Calculated properties

Tl₂LaYS₄ [P2/m, no. 10]
functional: r2SCAN
r2SCAN gap without the coupling: 1.93 eV

Rb₂CaSe₂ [Ibam, no. 72]
functional: r2SCAN
r2SCAN gap without the coupling: 2.76 eV

Cs₄AuBrF₂ [I4/mmm, no. 139]
functional: r2SCAN
r2SCAN gap without the coupling: 3.36 eV

Na₂Li₂ZrO₄ [C2/m, no. 12]
functional: r2SCAN
r2SCAN gap without the coupling: 4.05 eV

RaHBr [P4/nmm, no. 129]
functional: r2SCAN
r2SCAN gap without the coupling: 3.77 eV

C₁₃H₉BrF₅N [Pc, no. 7]
functional: r2SCAN
r2SCAN gap without the coupling: 4.05 eV

K₂TeBr₄ [I4/mmm, no. 139]
functional: r2SCAN
r2SCAN gap without the coupling: 1.91 eV

Na₂Li(NH₂)₃ [P4₂/m, no. 84]
functional: r2SCAN
r2SCAN gap without the coupling: 3.10 eV

C₁₉H₁₉NO [Cc, no. 9]
functional: r2SCAN
r2SCAN gap without the coupling: 3.56 eV

Rb₃K₂IO₆ [C2/m, no. 12]
functional: r2SCAN
r2SCAN gap without the coupling: 2.39 eV

RbTlSnS₃ [Cmcm, no. 63]
functional: r2SCAN
r2SCAN gap without the coupling: 1.60 eV

LaZn₃As₃ [R3̄, no. 148]
functional: r2SCAN
r2SCAN gap without the coupling: 0.97 eV

KSeH [R3m]
functional: r2SCAN
r2SCAN gap without the coupling: 3.31 eV

TlH₂AsO₄ [Fdd2, no. 43]
functional: r2SCAN
r2SCAN gap without the coupling: 4.60 eV

Ba₄NpN₅ [I4, no. 79]
functional: r2SCAN
r2SCAN gap without the coupling: 0.55 eV

K3In3SnBr8 [R-3m]
functional: r2SCAN
r2SCAN gap without the coupling: 2.84 eV